| crystal | symmetry | system | theory | remark | defect formation energy at mid-gap [eV] | preferred defect charge q with the electron chemical potential at mid-gap [e] |
|---|---|---|---|---|---|---|
| 2H-WSe2 | P63/mmc | Pt_i, using elemental reference phases for the atomic chemical potentials | rev-vdW-DF2 with HSE06 band edges | a lower state may be missing; not checked against measurements | 2.30 | 0.00 |
| zinc-blende InAs | F-43m | Sn on As's site, with the pure elements as reservoirs | r²SCAN+rVV10 with HSE06 band edges | not checked against measurements | 1.74 | 0.00 |
| As2Se3 | C2/m | W_As, Wyckoff position 4i, 6-fold coordinated by Se at 2.68 Å on average, Δμ_i = 0 for all elements (elemental references) | r²SCAN+rVV10 with HSE06 band edges | not checked against measurements | 0.10 | 1 |
| ordered Sc0.125Al0.875N | Cm | Cl_i, chemically ordered alloy, elemental reservoirs (Δμ_i = 0 for all species) | r²SCAN with HSE06 band edges | a lower state may be missing; not converged with the cell's size; not checked against measurements | 5.55 | 0.00 |